reaction SiHCl3* → SiHCl2* + Cl* on Si-terminated tetragonal MoSi2(112) precovered with 8.1 CO per nm², lateral cell area: 1.24 nm²; harmonic transition-state theory on r2SCAN+rVV10//rev-vdW-DF2 (remark: the same calculation in rev-vdW-DF2 missed its lab check on clean surfaces' barriers; the layer has a lower arrangement that the search missed; the barrier may be too high, as the path starts above the reactants' lowest state; the surface itself rearranges; counts from the reactant's rearranged layer; the top may be too high, as its layer is in a higher form than the reactant's; may include a further rebuilding of the surface; a lower path, on which other bonds change too, may exist; may be too fast, as any rise to the separated fragments isn't counted); log10(reaction probability per collision from the gas) at 300 °C, site blocking by the layer ignored: -18.3
Ru replacing Si at the coincidence-lattice interface between Si-terminated CoSi2(111) and Ta-terminated TaN(0001) in the WC structure, solute coverage 1 atom per 0.86 nm², 7:12 coincidence cell, 10.9° rotation, TaN strained -2.2% and -2.2%; RPBE (remark: the same calculation in r2SCAN missed its lab check; an idealized interface, with no sites tried inside the TaN; may depend strongly on the coverage; the conductor would break within itself first); Rice-Wang change in work of separation per solute atom, solute on the CoSi2 fracture surface (negative if embrittling): 0.26 eV
tetragonal GeO2, Ge-site Be (BeGe); r2SCAN with HSE06 band edges (remark: may be too deep; the host's gap may be too narrow; the carriers probably lie mostly on the host's atoms); acceptor level (0/−) above Ev: 0.10 eV; acceptor level (0/−) below Ec: 3.66 eV; double acceptor level (−/2−) above Ev: 1.43 eV; double acceptor level (−/2−) below Ec: 2.33 eV
bare GaAs(110) surface, band of the Ga-O stretch of O bonded to Ga and Mo (mixed with the skeletal bend at Mo bonded to As, Cl and two O; skeletal bend at Ga bonded to three As and O; one mode per cell) at the reacting site after the step MoO2Cl2 → MoO2Cl* + Cl*, A_cell = 1.4 nm²; r2SCAN+rVV10 (remark: not checked against measurements; the product may have lower forms); IR band intensity per simulation cell (electric field along the surface normal): 0.2 km/mol
CuAu-ordered GaAlAs2 (P-4m2), Fe on Al's site, an ordered alloy, in the growth that favours it most, with chemical potentials relative to the elements of -0.04 eV for Fe and -1.07 eV for Al; r2SCAN with HSE06 band edges (remark: the defect may not keep this charge in a larger cell; not checked against measurements); formation energy in the +1 charge state with the Fermi level at the valence band maximum: 1.06 eV
gaseous CoH2Cl, name: chlorodihydridocobalt; binary-encounter-Bethe (BEB) theory on G0W0 levels//ωB97X-D3(BJ) (remark: not checked against measurements; a ground state's spin is unsure; a species has a lower, rearranged form); electron-impact ionization rate constant (Maxwellian EEDF, Te = 2 eV): 1.8e-16 m³/s; electron-impact ionization rate constant (Maxwellian EEDF, Te = 3 eV): 1.5e-15 m³/s; electron-impact ionization rate constant (Maxwellian EEDF, Te = 5 eV): 1e-14 m³/s; electron-impact ionization rate constant (Maxwellian EEDF, Te = 10 eV): 5.1e-14 m³/s
α-Al2O3 (No. 167), F-H pair (F(O)–H(i)), spin magnetic moments of 1 and 0 μB in charge states -1 and -2, respectively, metastable in charge state -1; HISS (remark: one charge is never the lowest (negative U); it has rearranged away from the named sites; this method missed its lab check); double acceptor level (−/2−) above Ev: 7.88 eV; double acceptor level (−/2−) below Ec: 1.57 eV
am-HfO2 with a surface OH concentration of 6.7 per nm², Ti atom (in C9H21O3Ti; bonded to 3 O, and to 2 O of the surface) of the adsorbed product of the step O-H* + Ti(OiPr)4 → O-Ti(OiPr)3* + iPrOH, adsorbed at a surface density of 0.84 × 10¹⁴ per cm²; r2SCAN+rVV10 (remark: one small patch, and a learned potential made the glass; the product may have lower forms); shortest Ti–O bond: 1.82 Å; longest Ti–O bond length: 2.06 Å; minimum adsorbate–substrate bond length d(Ti–O): 1.75 Å; distance from Ti to the farthest surface O atom bonded to it: 2.10 Å; perpendicular height above the outermost heavy atom of the adsorbate-free substrate: 0.1 Å
Al0.75Sc0.25N with dual cation substitution by Ca (4.17%) and Hf (4.17%) in the layered-hexagonal (h-BN-type) phase, layers held planar, no applied stress, one SQS realization with cell contents Al32Sc12Hf2Ca2N48; HSE06 on r2SCAN+rVV10 geometries (remark: not checked against measurements); valence band offset relative to the wurtzite phase (anion-aligned): 0.98 eV; ΔEc relative to wurtzite (anion-aligned): -0.38 eV
InGaZnO4 (P2/m), Sn on Ga's site next to Zn on Ga's site, Ga and Zn ordered in rows, charge +1, spin 1/2, about C1 symmetry, nucleus: O with 1 Zn at 1.97 Å and 3 In at 2.17 to 2.19 Å, 2.87 Å from the atom with the most spin; r2SCAN on HSE06 geometries; electric quadrupole interaction constant eQV_zz/h of O-17: -1.12 MHz; net spin within the atom's Voronoi cell: 0.067 electrons
[Cd(C4H4O6)(OH)(H2O)2]⁻ in aqueous solution, distorted octahedral, singlet, ligand bound by 2 alcohol OH and 1 carboxyl O, protonated at coordinated alcohol O ×2; ligand, in any protonation state: L-tartrate; B3LYP-D4/C-PCM with no outer waters; max. harmonic vib. freq.: 3831 cm-1
SiH3N(CH3)2 adsorbed on Si-terminated NiSi2(111) precovered with 8.7 Cl per nm², 1.15 nm² cell; rev-vdW-DF2 (remark: the surface itself rearranges); q_Bader(ads): 0.13 e; change in work function due to adsorption: -0.41 eV; top harmonic vibrational frequency of the adsorbed species: 3010 cm-1